Calculated properties

Bi2Pb4PN in Amm2 by PET-MAD-S 1.6 (machine-learned potential) → min. optical phonon freq. at Γ (imag. as negative) -159.3 1/cm
VNb4C2N3 in Cm by PET-OMat-S (machine-learned potential) → min. optical phonon freq. at Γ (imag. as negative) 98.46 1/cm
GeSi3 in P3m1 by PET-OMat-S (machine-learned potential) → min. optical phonon freq. at Γ (imag. as negative) 92.58 1/cm
FeMnW2 in P4/mmm by PBE → min. optical phonon freq. at Γ (imag. as negative) 112.1 1/cm